{"formula": "orthorhombic PdSnF8", "sg": "#44", "case": "compare: mixture", "xc": "PBEsol against the same mixture", "ΔE vs. competing-phase mixture (PBEsol) [meV/atom]": 30}
{"formula": "Pa2Re", "sg": "R-3m", "xc": "optB86b-vdW", "formation energy from the elements [eV/atom]": 0.18}
{"formula": "triclinic Ca4Be5B2N8", "sg": "#1", "case": "without spin polarization", "xc": "DFT (PBE)", "calculated density [g cm⁻³]": 2.74, "crystal binding energy relative to isolated atoms [eV/atom]": 5.31}
{"formula": "hexagonal UTc2Ga", "sg": "#194", "xc": "DFT (PBE)", "calculated density [g cm⁻³]": 11.12, "crystal binding energy relative to isolated atoms [eV/atom]": 5.88, "density of states at the Fermi level [per eV per atom]": 0.97}
{"formula": "La2GeI2", "sg": "P-3m1", "xc": "hybrid DFT (HSE06)", "calculated electronic band gap [eV]": 0.61}
{"formula": "CaLaFe2O6", "sg": "Pmn21", "xc": "DFT (r2SCAN)", "formation energy from the elements [eV/atom]": -2.53}
{"formula": "trigonal Ga4As2O9", "sg": "#150", "xc": "r2SCAN+rVV10", "calculated density [g cm⁻³]": 5.30, "formation energy with respect to competing phases [meV/atom]": 42, "crystal binding energy relative to isolated atoms [eV/atom]": 4.75}
{"formula": "orthorhombic AgSeO3", "sg": "#62", "xc": "DFT (r2SCAN)", "calculated direct gap Eg^dir [eV]": 0.69}
{"formula": "tetragonal KCo2Ge2", "sg": "#139", "xc": "DFT (r2SCAN)", "volume per atom [Å³ per atom]": 19.2}
{"formula": "monoclinic SrCuGe2O6", "sg": "#15", "xc": "r2SCAN+rVV10", "volume per atom [Å³ per atom]": 12.4}
{"formula": "monoclinic LiCu2F4", "sg": "#12", "xc": "DFT (r2SCAN)", "remark": "the magnetic order is undecided", "magnetization M [μB per atom]": 0.14}
{"formula": "rhombohedral sodium yttrium oxide (NaYO2)", "sg": "#166", "xc": "DFT (PBE)", "formation energy from the elements [eV/atom]": -2.79}